DFT results

With DFT (PBEsol), we obtain for an isolated sheet of Hf1 S2 Te2 Zr1 a workfunction of 5.09 eV.
With DFT (LDA), we obtain for a neutral Si-on-Ni antisite in CoNiSi4 [R-3m] (24-atom cell, from the pure elements) (remark: doubtful: it includes the strain energy of another functional's geometry) a formation energy of 2.75 eV.